Q: What does HSE06 ΔSCF on r²SCAN+rVV10 geometries give for an F atom (in BF2; bonded to B; one of 2 alike) of reacted BF3 (split into BF2 (on O) and F (on Si)) on amorphous SiO2 with 4.1 OH per nm² (coverage 0.69 per nm²) (remark: not checked against measurements; one small patch, and a learned potential made the glass; the surface is metastable, as it has a lower form; other products may be lower)?
A: The chemical shift ΔEb of the fluorine 1s binding energy relative to fluorine bonded to boron in BF3 vapour is -1.69 eV.

Task: estimate the PBEsol ΔSCF on r²SCAN+rVV10 geometries result for an F atom (bonded to Ti of the surface) of reacted MoF6 (split into F5Mo (on O and Ti) and F (on Ti)) on bare (101) surface of anatase TiO2 (adsorbed at an areal density of 0.86/nm²) (remark: not checked against measurements; other products may be lower).
Answer: chemical shift ΔEb of the fluorine 1s binding energy relative to fluorine bonded to molybdenum in MoF6 vapour -3.66 eV

Q: What does HSE06 ΔSCF on r²SCAN+rVV10 geometries give for an F atom (in F5W; bonded to W) of the adsorbed product of the step N-H* + WF6 → N-WF5* + HF on AlN(10-10) surface with every topmost Al capped by one NH2 and every topmost N by one H (adsorbed at an areal density of 1.08/nm²) (remark: not checked against measurements; the product may have lower forms)?
A: The chemical shift ΔEb of the fluorine 1s binding energy relative to fluorine bonded to tungsten in WF6 vapour is -6.20 eV.

Task: estimate the r²SCAN ΔSCF on r²SCAN+rVV10 geometries result for an F atom (bonded to W; one of 4 alike) of intact adsorbed WF6 on bare monoclinic HfO2(-111) (coverage 0.76 per nm²) (remark: not checked against measurements; at best metastable, as a reacted form is lower).
Answer: chemical shift ΔEb of the fluorine 1s binding energy relative to fluorine bonded to tungsten in WF6 vapour -3.02 eV, F 1s BE shift, initial-state part (reference: F bonded to W in gas-phase WF6) -1.73 eV and final-state relaxation contribution to the F 1s chemical shift from fluorine bonded to tungsten in the free WF6 molecule -1.29 eV

Q: What does r²SCAN ΔSCF on r²SCAN+rVV10 geometries give for an F atom (bonded to C; one of 4 alike) of intact adsorbed C2F4 on bare Cu(111) (coverage 1.14 per nm²) (remark: not checked against measurements)?
A: The BE(F 1s) + Φ(adsorbate-free surface) − BE(F 1s, F bonded to C in C2F4 gas) is -4.49 eV, the initial-state F 1s chemical shift referenced to C-bonded F in the free C2F4 molecule, after adding the surface's pre-adsorption work function is -1.45 eV and the F 1s BE shift due to final-state effects, referenced to F bound to C in C2F4 vapor (WF of the adsorbate-free surface added to the BE) is -3.04 eV.

Q: What does PBEsol ΔSCF on r²SCAN+rVV10 geometries give for an F atom (in F5Mo; bonded to Mo; one of 4 alike) of reacted MoF6 (split into F5MoO (with O from the slab, with no bond to the surface) and F (on Al)) on amorphous Al2O3 with 7.2 OH per nm² (coverage 0.90 per nm²) (remark: not checked against measurements; one small patch, and a learned potential made the glass; the surface is metastable, as it has a lower form; includes a rearrangement of the slab; other products may be lower)?
A: The chemical shift ΔEb of the fluorine 1s binding energy relative to fluorine bonded to molybdenum in MoF6 vapour is -2.65 eV.

Q: What does PBEsol ΔSCF on r²SCAN geometries give for the N_O-F_O associate in tetragonal GeO2 (charge 0, atom: F with 3 Ge at 1.97 to 2.08 Å and 1 N at 2.49 Å, part of the defect) (remark: such values missed their lab check, which had only other elements)?
A: The F 1s XPS chemical shift vs. F on the O site (q = +1) is -0.71 eV.

Task: estimate the r²SCAN ΔSCF on r²SCAN+rVV10 geometries result for an F atom (bonded to Si of the surface) of reacted SiMe3F (split into C3H9Si (on Si) and F (on Si)) on clean NiSi(010) surface (indexed in Pnma with b as the shortest axis) (adsorbed at an areal density of 0.89/nm²) (remark: not checked against measurements; the thin slab distorts; the surface is metastable, as it has a lower form; other products may be lower).
Answer: core-level F 1s binding-energy shift (relative to F bonded to Si in gaseous SiMe3F, after adding the adsorbate-free surface's work function) -1.99 eV, initial-state part of the F 1s shift (relative to F bonded to Si in gaseous SiMe3F, after adding the adsorbate-free surface's work function) 0.96 eV and final-state (screening) part of the F 1s shift (relative to F bonded to Si in gaseous SiMe3F, after adding the adsorbate-free surface's work function) -2.95 eV

Task: estimate the PBEsol ΔSCF on r²SCAN+rVV10 geometries result for an F atom (in F3Si; bonded to Si, and to Mo of the surface; one of 2 alike) of reacted SiF4 (split into F3Si (on Mo) and F (on Mo)) on pristine molybdenum (110) substrate (adsorbed at an areal density of 0.89/nm²) (remark: not checked against measurements; other products may be lower).
Answer: BE(F 1s) + Φ(adsorbate-free surface) − BE(F 1s, F bonded to Si in SiF4 gas) -4.04 eV

Task: estimate the PBEsol ΔSCF on r²SCAN+rVV10 geometries result for an F atom (bonded to Zn and Ga of the surface) of reacted NF3 (split into FNO (with O from the slab, with no bond to the surface), F (on Ga and Zn) and F (on Ga)) on InGaZnO4 (amorphous, 6.9 surface OH per nm²) (adsorbed at an areal density of 0.86/nm²) (remark: not checked against measurements; one small patch, and a learned potential made the glass; the surface is metastable, as it has a lower form; other products may be lower).
Answer: chemical shift ΔEb of the fluorine 1s binding energy relative to fluorine bonded to nitrogen in NF3 vapour -4.98 eV

Q: What does r²SCAN ΔSCF on r²SCAN+rVV10 geometries give for an F atom (bonded to Si of the surface; one of 3 alike) of reacted ClF3 (split into Cl (on Si) and 3 × F (on Si)) on Si(100)-(2×1):H with H–Si–Si–H dimers (adsorbed at an areal density of 0.85/nm²) (remark: not checked against measurements; other products may be lower)?
A: The shift in fluorine 1s binding energy from the average for nonequivalent fluorine atoms bonded to chlorine in ClF3 vapor is -2.44 eV, the initial-state part of the F 1s shift (relative to F bonded to Cl in gaseous ClF3, the mean over its unlike such atoms) is -1.27 eV and the final-state (screening) part of the F 1s shift (relative to F bonded to Cl in gaseous ClF3, the mean over its unlike such atoms) is -1.17 eV.

Task: estimate the PBEsol ΔSCF on r²SCAN+rVV10 geometries result for an F atom (bonded to Hf; accepting an H bond from N; one of 2 alike) of intact adsorbed HfF4 on β-Si3N4(0001) with 6.0 NH2 and 6.0 NH per nm² (coverage 0.67 per nm²) (remark: not checked against measurements).
Answer: chemical shift ΔEb of the fluorine 1s binding energy relative to fluorine bonded to hafnium in HfF4 vapour -3.82 eV